| Compound | Space group | System | Method | Result |
|---|---|---|---|---|
| tetragonal ordered SrAu2In0.5Ga1.5 | P-4m2, tetragonal | - | WC | density of states N(E) averaged over approximately EF ± 0.4 eV 0.438 states/eV per atom |
| cubic Fe3Ir | Fm-3m, cubic | neutral Fe_Ir, 32-atom host supercell | mBEEF | density of states N(E) averaged over approximately EF ± 0.4 eV 0.616 states/eV per atom; spin polarization around the Fermi energy -23.94 %; cell spin magnetic moment 77 μ_B; largest on-site spin moment 2.980 μ_B |
| monoclinic ordered Ga0.5Al0.5As0.25Sb0.75 | Cm, monoclinic | - | PBEsol | density of states N(E) averaged over approximately EF ± 0.4 eV 0.057 states/eV per atom |
| tetragonal MgTiPd14 | P4/mmm, tetragonal | - | PBEsol | density of states N(E) averaged over approximately EF ± 0.4 eV 1.065 states/eV per atom |